First-principles data

[r2SCAN meta-GGA] Bi2GeTeO8 (P2/c, monoclinic): ρ_calc = 7.54 g/cm^3, energy relative to the most stable decomposition products = 90 meV per atom, atomisation energy per atom = 4.10 eV atom⁻¹